Calculated properties

Within ωB97M-V//r2SCAN+rVV10, the reaction O-H* + Hf(MeCp)2Me(OMe) → O-Hf(MeCp)Me(OMe)* + MeCpH (first ligand exchange) on alpha-cristobalite SiO2 (101) surface, single silanol coverage 4.9 /nm² (1.63 nm² cell) (remark: r2SCAN+rVV10 missed its lab check on barriers) is found to have an Ea,fwd, largest local-minimum-to-saddle rise of 1.32 eV, a transition-state energy relative to the separated reactants of 0.08 eV and a back-reaction barrier (largest minimum-to-saddle climb) of 0.95 eV.

The reaction O-H* + ZnEt2 → O-ZnEt* + C2H6 (first ligand exchange) on amorphous Al2O3 with 7.2 OH per nm² (1.11 nm² cell) was studied in r2SCAN+rVV10 (remark: this method missed its lab check on barriers; one patch of a glass that a learned potential made), where its surface reaction barrier from the adsorbed reactant, E_act equals 0.39 eV, its transition-state energy relative to the separated reactants equals -0.72 eV, its reverse reaction barrier relative to the adsorbed product state equals 1.66 eV and its max(Ej − Ei) over all states i and later states j of the reaction path, including the desorbed state equals 0.39 eV.

The reaction SiCl3* → SiCl2* + Cl* (further dissociation; following Si2Cl6 → SiCl3* + SiCl3*; the grafted Si is bonded to no atom of the surface; SiCl3 = trichlorosilyl) on adsorbate-free TiN(100) (1.16 nm² cell) was studied in rev-vdW-DF2//r2SCAN+rVV10 (remark: not checked against measurements; its electronic state is in doubt), where its barrier height equals 0.68 eV and its energy barrier of the reverse step equals 0.60 eV.

The etch step (*Cl)2(*O)2(*OH)InCl → the surface without it + InCl3(g) (InCl3 leaving; once the site has reacted with 3 HCl) on pristine bixbyite In2O3(111) (1.78 nm² cell) was studied in RPBE//r2SCAN+rVV10 (remark: not checked against measurements; a higher saddle may lie on the way; it's only for a move to another site; other bonds change too; the saddle covers only part of the step; the saddle may be that of another motion), where its ΔE‡ equals 0.41 eV, its activation energy of the reverse reaction starting from the adsorbed products equals 1.29 eV and its max(E_later − E_earlier) over all pairs of states on the reaction pathway, desorption included equals 1.26 eV.

Within rev-vdW-DF2//r2SCAN+rVV10, the reaction H* + H* → H2(g) (recombinative desorption) at two top atoms that face each other across a trough (Ga-H and As-H) on otherwise clean GaAs(110) (1.35 nm² cell) (remark: r2SCAN+rVV10 missed its lab check on barriers) is found to have a barrier height of 0.54 eV and a reverse reaction barrier relative to the adsorbed product state of 0.92 eV.

Within HSE06-D3(BJ)//r2SCAN+rVV10, the reaction O-H* + ZrCl4 → O-ZrCl3* + HCl (first ligand exchange) on hydroxylated monoclinic HfO2(-111), with 2.3 terminal OH and 2.3 bridging OH per nm² (1.31 nm² cell) (remark: r2SCAN+rVV10 missed its lab check on barriers; a lower path may exist; other bonds change too) is found to have a surface reaction barrier from the adsorbed reactant, E_act of 1.16 eV and a max(Ej − Ei) over all states i and later states j of the reaction path, including the desorbed state of 1.25 eV.

The reaction GaCH3(g) + H* → GaH(CH3)* (insertion in a surface bond) at a surface N atom on H/InN(000-1) (H on three top atoms in four, 1.30 nm² cell) was studied in HSE06-D3(BJ)//r2SCAN+rVV10 (remark: not checked against measurements), where its surface reaction barrier from the adsorbed reactant, E_act equals 1.35 eV, its transition-state energy relative to the separated reactants equals -0.28 eV and its energy barrier of the reverse step equals 1.10 eV.

The reaction WF5* → WF4* + F* (further dissociation; following WF6 → WF5* + F*; the grafted W is bonded to two O of the surface) on bare monoclinic ZrO2(-111) (1.33 nm² cell) was studied in HSE06-D3(BJ)//r2SCAN+rVV10 (remark: not checked against measurements), where its barrier height equals 0.50 eV and its energy barrier of the reverse step equals 0.62 eV.

Within RPBE//r2SCAN+rVV10, the reaction O-H* + O-Ti(NMe2)3* → (O)2Ti(NMe2)2* + HNMe2 (later ligand exchange; following O-H* + Ti(NMe2)4 → O-Ti(NMe2)3* + HNMe2; the grafted Ti is bonded to one O of the surface) on Si(100)-(2×1), with one OH and one H on each dimer, and every OH on the same side of the row (1.18 nm² cell) (remark: r2SCAN+rVV10 missed its lab check on barriers; may be largely strain; the saddle covers only part of the step) is found to have an activation energy Ea of 0.24 eV, a reverse barrier height measured from the adsorbed product state of 0.42 eV and an overall barrier Eb (biggest climb from any state to a downstream state, up to and including desorption) of 0.24 eV.

Within rev-vdW-DF2//r2SCAN+rVV10, the etch step *Al + *NH2 + HF(g) → *Al-F + NH3(g) (HF turning NH2 into NH3; once the site has reacted with 1 HF) on AlN(10-10) surface with one terminal Al-F bond per top-layer Al and one terminal N-H bond per top-layer N (0.93 nm² cell) (remark: not checked against measurements; a higher saddle may lie on the way; the saddle covers only a later part of the step) is found to have an E(TS) − E(adsorbed reactants) of 0.03 eV, a transition-state energy relative to the separated reactants of -0.46 eV and a max(E_later − E_earlier) over all pairs of states on the reaction pathway, desorption included of 1.15 eV.

Within r2SCAN+rVV10, the etch step (*Ge)GeF3 → *GeF + GeF2(g) (GeF2 leaving) on Ge(111) surface with each topmost Ge atom bonded to one H atom (1.25 nm² cell) (remark: this method missed its lab check on barriers) is found to have a ΔE‡ of 1.10 eV and a max(E_later − E_earlier) over all pairs of states on the reaction pathway, desorption included of 1.21 eV.

The reaction NH3(g) + Cl* → NH2* + HCl(g) (exchange with a surface group; the molecule's H atom bonds to the surface group's Cl atom, and the rest of the molecule stays on the surface) at a surface Ga atom on otherwise clean GaN(10-10) surface (a neighbouring N bears H, 1.32 nm² cell) was studied in ωB97M-V//r2SCAN+rVV10 (remark: not checked against measurements; a higher saddle may lie on the way; the barrier may be largely the molecule's release from another site), where its surface reaction barrier from the adsorbed reactant, E_act equals 2.98 eV, its transition-state energy relative to the separated reactants equals 1.11 eV, its reverse reaction barrier relative to the adsorbed product state equals 0.24 eV and its max(Ej − Ei) over all states i and later states j of the reaction path, including the desorbed state equals 3.38 eV.

Within HSE06-D3(BJ)//r2SCAN+rVV10, the reaction NH3(g) → NH2* + H* (dissociative adsorption) at two neighbouring top atoms (bare C and bare C) on otherwise H-covered diamond(111) (0.88 nm² cell) (remark: r2SCAN+rVV10 missed its lab check on barriers; a spin crossing wasn't calculated; its electronic state is in doubt) is found to have a surface reaction barrier from the adsorbed reactant, E_act of 0.63 eV and an energy barrier of the reverse step of 3.77 eV.

The etch step (*N)SiF3 + CH3F(g) → *N(CH3) + SiF4(g) (CH3F breaking the last Si-N back bond; once the site has reacted with 2 HF) on F/NH-terminated β-Si3N4(0001) (6.0 F/nm², 6.0 NH/nm²) (1.50 nm² cell) was studied in HSE06-D3(BJ)//r2SCAN+rVV10 with a CCSD(T) cluster correction (remark: r2SCAN+rVV10 missed its lab check on barriers), where its E(TS) − E(adsorbed reactants) equals 3.47 eV, its transition-state energy relative to the separated reactants equals 3.11 eV, its activation energy of the reverse reaction starting from the adsorbed products equals 4.25 eV and its max(E_later − E_earlier) over all pairs of states on the reaction pathway, desorption included equals 3.47 eV.

The reaction Al-O + H2O → Al-OH + H-O of one molecule with one Al-O bond in LaAlO3 (amorphous) (at one 1.75 Å bond picked as typical, with the attacked Al bonded to 4 O, and the leaving O to 2 Al and 2 La at angles of 85°, 121° and 126° to the bond) was studied in PBE0-D3(BJ) on r2SCAN+rVV10 geometries (remark: barely checked against measurements; a learned potential made the glass; other bonds change too; probably about 0.2 eV too low, to judge by coupled cluster on molecules; the search is unsure in glasses with a metal; includes the molecule's move from another atom, where it may react more easily), where its activation barrier ΔE‡ referenced to the molecule's most stable precursor state at the bond equals 0.70 eV.

Within r2SCAN+rVV10, the reaction Si-H + HCl → Si-Cl + H2 of one molecule with one Si-H bond in H12Si108 model of a-Si:H with 10% H (mean over 3 typical bonds) (remark: barely checked against measurements; a learned potential made the glass; probably about 0.2 eV too low, to judge by coupled cluster on molecules) is found to have an activation barrier ΔE‡ referenced to the molecule's most stable precursor state at the bond of 0.26 eV.

Within r2SCAN+rVV10, the reaction CH3* + H* → CH4(g) (recombinative desorption) at two bonded surface atoms (Ga-CH3 and N-H) on otherwise clean GaN(10-10) having one indium atom in the nearest like top site not bonded to the site (1.32 nm² cell) (remark: this method missed its lab check on barriers) is found to have a barrier height of 2.40 eV and a reverse reaction barrier relative to the adsorbed product state of 1.01 eV.

The reaction PH3(g) → PH2* + H* (dissociative adsorption) at the two atoms of one dimer (bare Si and bare Si) on otherwise H-covered 3C-SiC(001)-2×1 (1.52 nm² cell) was studied in rev-vdW-DF2//r2SCAN+rVV10 (remark: r2SCAN+rVV10 missed its lab check on barriers), where its surface reaction barrier from the adsorbed reactant, E_act equals 0.39 eV, its transition-state energy relative to the separated reactants equals -0.63 eV and its energy barrier of the reverse step equals 2.31 eV.

The reaction C(CH3)3* → H* + CH2C(CH3)2(g) (β-hydride elimination; the group's β H atom goes to a surface P atom that is bonded to its site) at the two atoms of one dimer (In-C(CH3)3 and bare P) on otherwise bare InP(001)-(2×4) with surface heterodimers (2.77 nm² cell) was studied in RPBE//r2SCAN+rVV10 (remark: not checked against measurements), where its barrier height equals 1.19 eV and its reverse reaction barrier relative to the adsorbed product state equals 1.14 eV.

Within r2SCAN+rVV10, the reaction H2Se(g) → SeH* + H* (dissociative adsorption; SeH goes to the In atom and H to the As atom) at two bonded surface atoms (bare In and bare As) on adsorbate-free InAs(110) (1.57 nm² cell) (remark: this method missed its lab check on barriers) is found to have a surface reaction barrier from the adsorbed reactant, E_act of 0.76 eV, a transition-state energy relative to the separated reactants of -0.07 eV and an energy barrier of the reverse step of 1.00 eV.

The etch step *PH2 + *PH → *P + PH3(g) (PH3 forming from PH2 and a neighbouring PH; once the site has reacted with 3 HBr) on bare GaP(110) (1.25 nm² cell) was studied in RPBE//r2SCAN+rVV10 (remark: not checked against measurements; the initial surface may have a lower form), where its ΔE‡ equals 1.83 eV.

Within r2SCAN+rVV10, the ligand transfer F* + B(NMe2)3 → NMe2* + BF(NMe2)2, which hands NMe2 to a top Li atom (originally bonded to 5 F) on LiF(100) (1.18 nm² cell) (remark: this method missed its lab check on barriers; a lower path may exist; a surface atom is also pulled from its site; the saddle may be that of another motion) is found to have a forward activation barrier starting from the adsorbed reactant of 2.92 eV, a transition-state energy relative to the separated reactants of 2.37 eV and an activation energy of the reverse reaction, measured from the adsorbed products of 0.08 eV.

The etch step *La + *OH + HF(g) → *La-F + H2O(g) (HF turning OH into H2O) on hydroxylated hexagonal La2O3(0001), with 10.0 OH per nm² (1.20 nm² cell) was studied in HSE06-D3(BJ)//r2SCAN+rVV10 (remark: not checked against measurements; a higher saddle may lie on the way; the saddle covers only a later part of the step; the surface has many forms, and lower ones may exist; the surface is metastable, as it has a lower form), where its ΔE‡ relative to the initial state of the path equals 0.45 eV and its transition-state energy relative to the separated reactants equals -1.24 eV.

Within r2SCAN+rVV10, the etch step (*As)(*Cl)GaCl2 → the surface without it + GaCl3(g) (GaCl3 leaving; once the site has reacted with 3 Cl2) on clean (110) surface of In0.5Ga0.5As (1.46 nm² cell) (remark: not checked against measurements; no saddle was found; the alloy is an ordered stand-in) is found to have an activation energy barrier of 1.21 eV.

Within r2SCAN+rVV10, the ligand transfer F* + CCl4 → Cl* + CFCl3, which hands Cl to a top Sc atom (originally bonded to 5 F) on (100) ScF3 at the fivefold site (1.62 nm² cell) (remark: this method missed its lab check on barriers; the saddle may be that of another motion) is found to have a forward activation barrier starting from the adsorbed reactant of 0.78 eV, a transition-state energy relative to the separated reactants of 0.08 eV, an activation energy of the reverse reaction, measured from the adsorbed products of 0.56 eV and a largest cumulative energy rise from any state to a later one on the reaction and desorption pathway of 0.78 eV.

The reaction O-Sn(iPr)(NMe2)2* + H2O → O-Sn(iPr)(NMe2)(OH)* + HNMe2 (co-reactant's ligand exchange; following O-H* + Sn(iPr)(NMe2)3 → O-Sn(iPr)(NMe2)2* + HNMe2; the grafted Sn is bonded to one O and one OH of the surface) on hydroxylated wurtzite ZnO(0001) (5.6 bridging OH nm⁻²) (1.08 nm² cell) was studied in HSE06-D3(BJ)//r2SCAN+rVV10 (remark: r2SCAN+rVV10 missed its lab check on barriers; a higher saddle may lie on the way; a lower path may exist; the barrier may be largely the molecule's release from another site; the polar slab has an unscreened field), where its surface reaction barrier from the adsorbed reactant, E_act equals 1.22 eV, its transition-state energy relative to the separated reactants equals 0.05 eV and its reverse reaction barrier relative to the adsorbed product state equals 0.95 eV.

Within RPBE//r2SCAN+rVV10, the etch step CH3F(g) → CH3 (on 1 O) + F (on 1 Ge) (CH3F breaking its C-F bond) on adsorbate-free rutile GeO2(110) (1.07 nm² cell) (remark: not checked against measurements; sensitive to the slab's thickness) is found to have an E(TS) − E(adsorbed reactants) of 1.52 eV, a transition-state energy relative to the separated reactants of 1.53 eV and an Ea (reverse) of 2.48 eV.

The reaction AsH* → As* + H* (decomposition of an adsorbed fragment; the group's H moves to a surface Ge atom that is two bonds from its site) bridging the two atoms of one dimer (Ge and Ge) on clean Si(001)-2×1 apart from a top layer of Ge (2.36 nm² cell) was studied in rev-vdW-DF2//r2SCAN+rVV10 (remark: r2SCAN+rVV10 missed its lab check on barriers; the path was followed in a higher electronic state), where its activation energy Ea equals 0.91 eV and its Ea (reverse) equals 0.45 eV.

The reaction Si-N + HBr → Si-Br + H-N of one molecule with one Si-N bond in amorphous Hf2Si2O5N2 (at one 1.75 Å bond picked for a low transition state and as typical, with the attacked Si bonded to 2 O and 2 N, and the leaving N to 3 Si at angles of 110° and 120° to the bond) was studied in r2SCAN+rVV10 (remark: barely checked against measurements; a learned potential made the glass; other bonds change too; probably about 0.2 eV too low, to judge by coupled cluster on molecules; the search is unsure in glasses with a metal; includes the molecule's move from another atom, where it may react more easily; the attacked bond doesn't fully break; a higher saddle may lie on the way), where its activation barrier ΔE‡ referenced to the molecule's most stable precursor state at the bond equals 0.41 eV.

Within rev-vdW-DF2//r2SCAN+rVV10, the etch step *Ru + *I → RuI(g) (the Ru is an adatom, and takes I from the terrace) on Ru(0001) with 1.0×10¹⁴ cm⁻² I adsorbed on the terrace (1.01 nm² cell) (remark: not checked against measurements; its electronic state is in doubt; the products lie above the transition state; the saddle covers only part of the step) is found to have an activation energy barrier of 0.17 eV.

Within RPBE//r2SCAN+rVV10, the etch step (*Sb)2(*SbCl)GaCl → the surface without it + GaCl(g) (GaCl leaving; once the site has reacted with 1 Cl2) on clean (110) surface of GaSb (1.58 nm² cell) (remark: not checked against measurements; it's only for a move to another site; the saddle may be that of another motion) is found to have an activation energy barrier of 1.36 eV, an activation energy of the reverse reaction, measured from the adsorbed products of 0.90 eV and a largest cumulative energy rise from any state to a later one on the reaction and desorption pathway of 1.36 eV.

Within rev-vdW-DF2//r2SCAN+rVV10, the reaction NH2* → NH* + H* (ligand's decomposition on a metal; following NH3 → NH2* + H) on bare Pt(111) facet (1.07 nm² cell) (remark: not checked against measurements; its electronic state is in doubt) is found to have a barrier height of 1.22 eV and an energy barrier of the reverse step of 0.99 eV.